{"compound": "(100) orthorhombic Si3C2Ge surface", "space_group": "Imm2, No. 44", "system": "8.1 Å film", "method": "DFT-LDA", "computed smallest direct gap [eV]": 0.349}
{"compound": "LiCuO2", "space_group": "C2/m", "system": "(100) surface, 7.5 Å film", "method": "HSEsol", "computed smallest direct gap [eV]": 2.536}
{"compound": "monoclinic Ge2SiC3", "space_group": "Cm, No. 8", "method": "GGA-PBE", "remark": "doubtful: the gap is so narrow that the bands may be crossed or inverted", "computed smallest direct gap [eV]": 1.466}
{"compound": "Hf2ZrS2Se4", "space_group": "Cm", "method": "HSE", "computed smallest direct gap [eV]": 2.066}